{"formula": "rhombohedral GaScZnO4", "sg": "R3m", "xc": "r2SCAN, of the electrons alone, at long wavelengths", "refraction index": 2.008, "birefringence": 0.031}